DFT results

Crystal & Space group & System & Method & Remark & Result \\
\hline
GaPt2Zr & P63/mmc, #194 & - & DFT (PBEsol) & - & V/N 16.9 Å³/atom \\
Ir7CoFe4 & Cmmm, #65 & - & HSE06 hybrid DFT & not the ground state & mean density of states in a window of roughly ±0.4 eV centred on E_F 0.578 states/eV per atom; degree of spin polarisation around E_F -3.71 %; largest local spin magnetic moment μ_spin 3.392 μ_B \\
ordered SrPt2Sn0.5Ge0.5Si & P-4m2, #115 & 1 + 1 superlattice & DFT (PBEsol) & - & heat of formation -0.87 eV/atom \\
Sn2MgCaO6 & Amm2, #38 & 1 + 1 superlattice & DFT (PBEsol) & - & heat of formation -2.16 eV/atom \\
GaCoRhMn & F-43m, #216 & - & SevenNet-l3i5 (machine-learned potential) & - & v_L (polycrystal) 4.500 km s⁻¹; S-wave velocity of the polycrystalline material 1.583 km s⁻¹; Debye temperature (elastic) 227.8 K \\
Zn3Cd3S2Te4 & Pm, #6 & - & DFT (PBEsol) & - & V/N 27.7 Å³/atom \\
LaBrClI & Pm, #6 & 1 + 1 superlattice & HSE06 hybrid DFT & - & volumetric mass density 4.885 g/cc; nearest-neighbor distance averaged over all atoms 3.084 Å; unit-cell parameter a 7.727 Å; cell length b 4.510 Å; lattice parameter c 8.252 Å; angle between the a and c axes of the conventional cell 115.7 deg \\
TiTa & P4/mmm, #123 & 3 + 3 superlattice & DFT-LDA & - & V/N 16.6 Å³/atom \\